DFT results

* Y3SeBr4Cl3 (P3m1): r2SCAN+rVV10 average volume per atom 31.8 Å³ per atom
* CdGeN2 (Pna21), C on N's site, site 4a at 0.11 0.16 0.42: r2SCAN with HSE06 band edges N_unpaired (q = +3) 0.00, N_unpaired (q = +1) 2, N_unpaired (q = 0) 1, N_unpaired (q = -1) 0.00
* Ir3Se8 (R-3), dilute solid solution of silicon: DFT-r2SCAN (remark: it replaces Se; with a chemical potential of -0.08 eV for the replaced atom) solution enthalpy referenced to the pure solute element -1.65 eV
* bodieite (Bi2(SO4)(TeO3)2), substitutional C impurity at the O site, site 8f at 0.2 0.39 0.01: DFT-HSE06 (+4/+3) level relative to the valence band maximum 2.13 eV, (+4/+3) level's depth below the conduction band minimum 2.81 eV, (+3/+2) level relative to the valence band maximum 2.22 eV, (+3/+2) level's depth below the conduction band minimum 2.72 eV, (+2/−2) level relative to the valence band maximum 2.86 eV, (+2/−2) level's depth below the conduction band minimum 2.08 eV
* NiBr2 (R-3m): r2SCAN+U+rVV10 exfoliation energy 14.5 meV Å⁻², E_exfoliation 56 meV per atom, monolayer ionization energy 6.97 eV, E_vac − E_CBM (monolayer) 4.46 eV
* ZnSiAsP (I212121), (001) surface, a half-occupied layer of As termination above ZnSi, from the bulk band edges: DFT-HSE06 EA 4.04 eV
* Na2MgCl4 (Pbam), (010) surface, ending in Cl over Na, from the bulk band edges: DFT-HSE06 E_vac − E_VBM 7.81 eV
* Rh (Fm-3m), dilute Zr solute: DFT-r2SCAN (remark: it replaces Rh) solution enthalpy referenced to the pure solute element -2.35 eV, ΔH_sol at saturation 0.61 eV, misfit volume ΔV 6.2 Å³ per solute atom, strongest solute–vacancy binding energy among neighboring sites 0.06 eV
* Hf3Si (I4/mmm), (112) surface, ending in Hf3Si over Hf3Si: DFT-r2SCAN specific surface energy 1.75 J/m²
* FeTe2 (Pa-3), neutral Te vacancy, Te-rich: DFT-r2SCAN defect formation energy (no ionic relaxation) 1.81 eV, variation of the total magnetic moment 0.4 μ_B
* La4PdO7 (C2/m), (20-1) surface, ending in O over La, from the bulk band edges: DFT-r2SCAN E_vac − E_VBM 4.40 eV
* TiSn3O8 (Immm), (010) surface, 2 O termination above TiSn3O4, from the bulk band edges: DFT-HSE06 E_vac − E_VBM 9.03 eV